DFT results

methylated amorphous SiO2 with 2.8 × 10¹⁴ Si-CH3/cm² and 1.4 × 10¹⁴ OH/cm² (SiOCH model), reaction O-H* + MoCl5 → O-MoCl4* + HCl at a full inhibitor layer of butylphosphonic acid (bound by BuPO3H2 + OH* → PC4H10O3* + H2O; 0.7 per nm²), surface cell area 1.45 nm²; optB88-vdW//r2SCAN+rVV10 (remark: not checked against measurements; one patch of a glass that a learned potential made; the slab may have a lower form); transition-state energy referenced to the reactants at infinite separation: 1.42 eV; reaction barrier from the adsorbed state: 2.87 eV; ETS(inhibited) − ETS(uninhibited), each at its best site: 1.68 eV; adsorbed-product state energy with respect to the isolated reactants: 0.39 eV; overall energy change of reaction from isolated reactants to isolated products: 0.78 eV
clean W(110), reaction Mo(NtBu)2(NMe2)2 → Mo(NtBu)(NMe2)2* + NtBu* (Mo(NtBu)2(NMe2)2 = bis(tert-butylimido)bis(dimethylamido)molybdenum) at a full inhibitor layer of butylphosphonic acid (bound by BuPO3H2 → PC4H10O3* + ½ H2; 5.4 per nm²), surface cell area 1.48 nm²; rev-vdW-DF2//r2SCAN+rVV10 (remark: not checked against measurements; a structure isn't fully relaxed; a surface atom is drawn up, over an unknown barrier; its electronic state is in doubt; the inhibitors move aside, over an unknown barrier; the top may be a constrained point on the way into the layer); transition-state energy referenced to the reactants at infinite separation: 10.71 eV; ETS(inhibited) − ETS(uninhibited), each at its best site: 15.16 eV